When Al5C3N (P63mc) is measured, the density is 3.039 g/cm³ (X-ray density, X-ray diffraction). DFT (r2SCAN) gives Al5C3N [R-3m, #166] (NSP calculation) a crystal density of 3.02 g/cm^3, an atomization energy per atom of 5.53 eV per atom and a DOS(EF) of 0.05 per eV per atom.
DFT (PBE) predicts that NiMo2O7 (nickel molybdenum oxide) [R-3, #148] has a crystal density of 3.13 g/cm^3, an energy above the lowest-energy combination of other phases of -18 meV atom⁻¹ and an atomization energy per atom of 5.67 eV per atom.
DFT (PBE) predicts that MnH2BO3(OH) [P21, #4] has an energy above the lowest-energy combination of other phases of 32 meV atom⁻¹.
r2SCAN+D4 gives C5N3Cl3 [Cmcm, #63] an enthalpy of formation of 0.1 eV per atom.
DFT (r2SCAN) predicts that RbPrO2 [Cmcm] has an enthalpy of formation of -2.6 eV per atom.
r2SCAN+U gives Na2HgMoF4 (sodium mercury molybdenum fluoride) [I4/m, #87] a net magnetic moment μ of 0.0 μB per atom.
When KTaO3 (Pm-3m) is measured, the band gap is 3.6 eV (perovskite). DFT (r2SCAN) gives KTaO3 [Pm-3m] a computed bandgap energy of 2.6 eV.
r2SCAN+U predicts that CsMn2F6 (cesium manganese fluoride) [Fd-3m, #227] has a crystal density of 3.99 g/cm^3 and a DOS(EF) of 0.18 per eV per atom.
DFT (r2SCAN) predicts that ZrMoF6 (zirconium molybdenum fluoride) [I4/mmm, #139] has an enthalpy of formation of -3.1 eV per atom.
Experiment gives NiSO4·H2O (C2/c) a density of 3.357 g/cm³ (monoclinic, 293 K, X-ray density, powder X-ray diffraction). r2SCAN+rVV10 gives dwornikite (NiSO4·H2O) a crystal density of 3.43 g/cm^3, an energy above the lowest-energy combination of other phases of -42 meV atom⁻¹ and an atomization energy per atom of 4.36 eV per atom.
DFT (r2SCAN) gives ScMgB (scandium magnesium boride) [P-3m1, #164] a bulk elastic modulus of 76 GPa.
Experiment gives MnO (manganosite, periclase group, Fm-3m) a density of 5.365 g/cm³. r2SCAN+U predicts that NiAs-type MnO has a crystal density of 5.34 g/cm^3.
r2SCANh gives NaLi2BeAlS4 [C2/m, #12] a computed bandgap energy of 4.3 eV.
DFT (r2SCAN) predicts that Rb2NiP2 [Cmcm] has a crystal density of 3.49 g/cm^3, an energy above the lowest-energy combination of other phases of 260 meV atom⁻¹, an atomization energy per atom of 2.89 eV per atom and a DOS(EF) of 0.44 per eV per atom.
DFT (r2SCAN) predicts that KBaSb (potassium barium antimonide) [P63/mmc, #194] has a cell volume per atom of 39 Å³ per atom.
r2SCAN+rVV10 predicts that K2HfAs2 (potassium hafnium arsenide) [Ibam, #72] has an enthalpy of formation of -0.8 eV per atom.
DFT (r2SCAN) gives PdPtAs (palladium platinum arsenide) [P-62m, #189] an enthalpy of formation of -0.3 eV per atom.
r2SCAN+U+V gives CuMn2F6 (copper manganese fluoride) [P21/c, #14] (element: Mn) an average Hubbard interaction ⟨U⟩ by the linear-response (LR) method at the r2SCAN level of 5.31 eV and an average metal–ligand intersite Hubbard V from linear response (r2SCAN) of 1.26 eV.
DFT (r2SCAN) predicts that LiEu2Ge3 [C2/m] has a net magnetic moment μ of 0.0 μB per atom.
DFT (r2SCAN) predicts that Sr2CuTaO6 (strontium copper tantalum oxide) [I4/m, #87] has a crystal density of 7.03 g/cm^3, an energy above the lowest-energy combination of other phases of 26 meV atom⁻¹ and an atomization energy per atom of 5.89 eV per atom.
When InSb (zincblende, F-43m) is measured, the band gap is 0.17 eV (300 K). r2SCAN+rVV10 gives InSb-IV [Cmcm] a computed bandgap energy of 0.0 eV.
r2SCAN+U gives HeCoF3 [I41/amd, #141] an enthalpy of formation of -1.7 eV per atom.
DFT (r2SCAN) predicts that NaMnF3 (sodium manganese fluoride) [R3, #146] has a maximum on-site magnetic moment of 4.20 μB, a μ0M of 0.66 T and an energy of the lowest non-ferromagnetic order relative to the ferromagnetic state of -8 meV per magnetic atom.
DFT (r2SCAN) predicts that LaCr2Si2C [P4/mmm, #123] (NSP calculation) has a rigidity modulus of 117 GPa and a Young's modulus E of 283 GPa.